Simulation summary

Task: estimate the r2SCAN result for Hf2PdSi2 [Immm].
Answer: ⟨q_Bader⟩(Hf) 1.51 e, ⟨q_Bader⟩(Pd) -1.25 e and ⟨q_Bader⟩(Si) -0.89 e